DFT results

aqueous ring-opening hydrolysis of Si(NH2)2NH(SiH2NH)3 (a cluster representing silicon nitride) via H3PO4-assisted Si–N cleavage at Si(NH2)2-NH, microsolvated by 3 extra waters, 1 mol/L etchant, associative route by ωB97M-V/SMD//B3LYP-D4 (remark: this method missed its lab check; in ωB97M-V/SMD it lies below a neighboring minimum, so is no barrier from that side) -> relative Gibbs energy of TS4 (hydrogen transfer, 25 °C, separated reactants taken as zero) -24.8 kJ/mol
gas-phase ion-pair formation e⁻ + Si(OMe)3(dmp) → Si(OMe)2(dmp)⁺ + OCH3⁻ + e⁻, dmp: 3-dimethylaminopropyl by ωB97M-V//ωB97X-D3(BJ) (remark: not checked against measurements) -> thermochemical threshold at 0 K 7.19 eV
the aqueous equilibrium [Ba(H3SiO4)(H2O)8]⁺ ⇌ [Ba(H2SiO4)(H2O)8] + H⁺, ligand, in any protonation state: silicate by r2SCAN-D4/SMD//B3LYP-D4 with 12 explicit outer waters (remark: the same calculation in ωB97M-V/SMD missed its lab check; the method's mean absolute error on like measurements is 2.6 log units) -> dissociation constant (pKa, 25 °C) 6.7
bond scission (CH3)2NNH2* → CH3N(CH2)NH2* + H* on Mo(110) bearing 1.1 coadsorbed toluene per nm², cell cross-section 1.75 nm^2 by harmonic transition-state theory on r2SCAN+rVV10//rev-vdW-DF2 (remark: the same calculation in rev-vdW-DF2 missed its lab check on clean surfaces' barriers; any barrier to entering the layer is left out; may be too fast, as any rise to the separated fragments isn't counted) -> log₁₀ of the reaction probability per gas-surface collision at 300 °C, without blocking by the layer 0.0